| crystal | system | method | remark | result |
|---|---|---|---|---|
| hydrogen-terminated silicon (110) with one Si-H bond per top-layer atom | etch step (*Si)(*SiH)2SiH + HBr(g) → (*Si)(*SiH)2SiBr + H2(g) (HBr replacing H), 1.25 nm² cell | HSE06-D3(BJ)//r2SCAN+rVV10 | r2SCAN+rVV10 missed its lab check on barriers | barrier height ΔE‡ above the adsorbed pre-reaction complex 1.25 eV; barrier height relative to the separated reactants 1.07 eV; reverse barrier from the adsorbed products 1.29 eV |
| methylated amorphous SiO2 with 2.8 × 10¹⁴ Si-CH3/cm² and 1.4 × 10¹⁴ OH/cm² (SiOCH model) | reaction BuNH2 → C4H10N* + H* (by N-H scission, opening one of the surface's Si-O bonds; BuNH2 = butylamine), 1.45 nm² cell | rev-vdW-DF2//r2SCAN+rVV10 | r2SCAN+rVV10 missed its lab check on barriers; a lower path may exist; one patch of a glass that a learned potential made; the slab may have a lower form | barrier height measured from the adsorbed state 1.49 eV; TS energy relative to separated reactants 0.46 eV |